| Formula | Case | Theory | Remark | log10 of the probability of reaction per gas-surface collision at 250 °C |
|---|---|---|---|---|
| bare Mo(110) | reaction Mo(PhEt)2 → C16H19Mo* + H* (by C-H scission; Mo(PhEt)2 = bis(ethylbenzene)molybdenum) at a full inhibitor layer of 3-hexyne (bound by hexyne → C6H9* + ½ H2; 3.3 per nm²), less one molecule per cell,, 1.54 nm² cell, gas at 10 Pa | transition-state theory on rev-vdW-DF2//r²SCAN+rVV10 | not checked against measurements; a structure isn't fully relaxed; with estimated vibrations | -4.7 |